DFT results

With RPBE, we obtain for the asymmetric 61.9° grain boundary (1 -5 5)/(-7 -1 1) (Σ17) in bcc W (remark: not checked against measurements; a lower structure may exist) a grain boundary energy per unit area of 2.33 J/m².
Calculations on the reaction of TaF5 with SiH2Cl2 to form Ta(SiHCl2)F4 and HF in the gas phase with r²SCAN-D4//ωB97X-D3(BJ) (remark: not checked against measurements; the saddle lies below the separated products) yield an activation enthalpy ΔH‡ at 298 K for the singlet pathway from isolated reactants of 158.6 kJ/mol.